* CSn7 (space group P-43m, No. 215): GGA-PBEsol near-Fermi-level density of states (DOS, window half-width ≈ 0.4 eV) 0.379 states/eV per atom, G_VRH 16.53 GPa, E_VRH 44.80 GPa, largest normal-mode wavenumber at the simulation cell's Brillouin-zone center 431.7 cm⁻¹, mixing enthalpy (reference states: C and Sn, both in space group Fd-3m) 396.7 meV/atom, ν_VRH 0.355
* ordered Si0.125Ge0.875 (space group P-4m2, No. 115), -3% uniaxial strain along [110], other dimensions held: PET-OMAD-S (machine-learned potential) ΔE vs. the undeformed cell 6.881 meV/atom, uniaxial tensile stress (negative in compression) -3.307 GPa
* CuIr2Sc4 (space group R-3m, No. 166): DFT-LDA formation enthalpy -0.73 eV per atom
* CHf4O (space group P2/m, No. 10): GGA-PBEsol elastic Debye temperature θ_D 342.4 K